First-principles data

V₂Cl(001) [No. 21], 17.2 Å thin film / PBE / E_surf: 3.84 J/m^2
BaCaSi₄(110) [No. 20], 19.5 Å thin film / PBEsol / E_surf: 0.76 J/m^2
LiAg2 [P2/m], (001) surface, 6.7 Å film / PET-OMat-S (machine-learned potential) / E_surf: 0.75 J/m^2
alpha-Al(001), 22.1 Å thin film / MACE-MPA-0 (machine-learned potential) / E_surf: 1.00 J/m^2; vs observed: Al (fcc, Fm-3m): mean surface energy = 1.14 J/m²